Computed values

PBEsol+DMFT run on TaW2Ti (Pm) finished: calculated bandgap energy = 0.00 eV
DFT (r2SCAN) run on Cu2InSScSe3 (No. 1) finished: formation energy = -0.89 eV/atom
MS2 run on SbAlO3 (Pm-3m) finished: volume per atom = 10.3 Å³/atom
DFT (r2SCAN) run on Mg3Cu2In (P4/mmm), on the lattice of Mg3Pd2In finished: mean nearest-neighbour distance = 2.795 Å, average nearest-neighbor distance at the 13-coordinate Cu site = 2.887 Å
HISS run on rock-salt zinc(II) oxide finished: calculated bandgap energy = 3.81 eV; vs measured: ZnO (wurtzite): band gap = 3.44 eV (direct, T up to about 10 K)
optB86b-vdW run on CsO3 (cesium ozonide) (No. 4) (remark: doubtful: it includes the strain energy of another functional's geometry) finished: formation energy = -0.78 eV/atom
DFT-PBEsol run on Cu2Ge3S2Se3 (No. 160), 0.5 GPa finished: lattice parameter a = 3.702 Å, unit-cell parameter c = 45.18 Å, theoretical density = 6.001 g/cm³, mean nearest-neighbour distance = 2.581 Å, average nearest-neighbor distance at the 6-coordinate Cu site = 2.545 Å
PET-MAD-S 1.6 (machine-learned potential) run on AlHf2Si2 (No. 71), under biaxial strain of -1.6% in the (010) plane finished: elastic strain energy = 6.920 meV per atom, average in-plane stress (tensile positive) = -4.233 GPa
DFT-PBEsol run on ordered Mg0.2Cd0.8Te (No. 82) finished: reciprocal of the direction-averaged inverse hole effective mass = 0.200 m_0
MACE-MPA-0 (machine-learned potential) run on BiIn4Pd4Sb3 (No. 215) finished: volume per atom = 23.8 Å³/atom
vdW-DF2 run on Mg2AuAg (Fm-3m) finished: volume per atom = 19.4 Å³/atom
DFT (r2SCAN) run on AlN (aluminum nitride), ε_[0001] = -0.5%, uniaxial finished: elastic strain energy = 0.278 meV per atom, axial stress under uniaxial loading (tensile positive) = -1.704 GPa